4H-silicon carbide in P6_3mc, #186, boron replacing silicon adjacent to aluminum replacing silicon, 4H stacking, defect charge 0, Si site with 4×C at 1.88 to 1.89 Å plus Si site with 4×C at 1.89 to 1.90 Å / r²SCAN / QTAIM charge of a single C atom 0.9 Å away from the defect centre -2.56 e / QTAIM charge of a single C atom 2.3 Å away from the defect centre -2.10 e / Si Bader charge averaged over 2 atoms located 2.5 Å from the center of the defect 2.72 e / C Bader charge averaged over 2 atoms located 2.6 Å from the center of the defect -2.76 e / C Bader charge averaged over 2 atoms located 2.8 Å from the center of the defect -2.58 e / Si Bader charge averaged over 2 atoms located 2.8 Å from the center of the defect 2.74 e
SnF4 (bulk) in I4/mmm, etch reaction SnF4(s) + 4 CH3OH(g) → Sn(OCH3)4(g) + 4 HF(g) / r2SCAN+rVV10 / net reaction energy per atom removed 3.39 eV
pristine GaN (10-10) facet, surface N atom (bonded to 3 Ga, and to F of the adsorbate; 0.1 Å below the adsorbate-free surface's top heavy atom) beside reacted SF6 (split into F3S (on N), F (on N) and 2 × F (on Ga)), θ = 1.01 nm⁻² / r2SCAN ΔSCF on r2SCAN+rVV10 geometries (remark: its lab check passed, but had no case like this; other products may be lower; less sure, as electrons probably drifted into a level that the hole pulls down) / binding energy E_b of the nitrogen 1s level with respect to the vacuum level of the surface without adsorbates (calibrated to one measured line) 404.40 eV / N 1s BE shift from the substrate signal 2.61 eV / final-state component of the N 1s CLS (referenced to the substrate line) 0.64 eV
rhombohedral yttrium oxyfluoride in R-3m, #166, silver replacing yttrium / r²SCAN / Q_Bader(Ag), q = +2 1.23 e / Q_Bader(Ag), q = -1 0.99 e / Q_Bader(Ag), q = -2 0.67 e / Q_Bader(Ag), q = -4 -0.47 e
amorphous SiO2 surface with 4.1 OH groups per nm², band of the O-H stretch of hydrogen-bonded OH bonded to Si (the 3rd highest in wavenumber of 3 such; one mode per cell) at the reacting site after the step O-H* + SiMe3(OEt) → O-SiMe2(OEt)* + CH4, in-plane cell area of 1.5 nm² / GGA-PBEsol (remark: not checked against measurements; one small patch, and a learned potential made the glass; the product may have lower forms; rough, from few k-points) / infrared intensity per cell, sum of the two in-plane polarizations 2700 km/mol
H-terminated Si0.5Ge0.5(100)-(2×1) with one H per dimer atom, etch step (*Ge)2(*SiH)Ge• + SF6(g) → (*Ge)2(*SiH)GeF + SF5(g) (the dangling bond taking F from SF6), simulation cell of 1.22 nm² / HSE06-D3(BJ)//r2SCAN+rVV10 (remark: its k-points omit Γ, so the gap may be too wide; one random arrangement of the alloy) / computed thin-slab bandgap (before the etch step, surface states included) 1.24 eV / HOMO level of the slab before the etch step (E_vac = 0) -5.15 eV / E_LUMO − E_vac of the slab before reaction -3.92 eV / computed band gap of the thin slab at the transition state, including surface states 1.00 eV / computed post-step slab gap (thin slab, incl. surface states, free of gaseous products) 2.04 eV / position of the slab's highest occupied electronic level after the step and loss of any gaseous product (vacuum level set to zero) -5.60 eV
m-hafnium oxide, zirconium replacing hafnium adjacent to indium replacing hafnium, charge 0, spin 1/2, about C1 symmetry, nucleus: O with 2 Hf at 2.03 to 2.08 Å and 1 In at 2.09 Å, 2.72 Å from the atom with the most spin / HSE / ¹⁷O Fermi contact term -6.54 MHz / ¹⁷O anisotropic HFCC A_aniso (A∥ = A_iso + 2A_aniso) -5.38 MHz / ¹⁷O quadrupolar coupling constant C_Q -2.58 MHz / asymmetry parameter of the electric-field-gradient (EFG) tensor 0.73 / integrated spin magnetization in the atom's Voronoi volume 0.030 electrons / s contribution to the site's PAW-sphere spin magnetisation 0.001 electrons
HfF4(100) with one added HfF4 unit, reaction Hf* + 4 F* + 3 H(Me2amd)(g) → HfF(Me2amd)3(g) + 3 HF(g) (Me2amd = N,N'-dimethylacetamidinate) at the added Hf atom (originally bonded to 6 F), surface area of 1.52 nm² per cell / RPBE//r2SCAN+rVV10 (remark: r2SCAN+rVV10 missed its lab check on which materials etch) / net reaction energy per atom removed 2.26 eV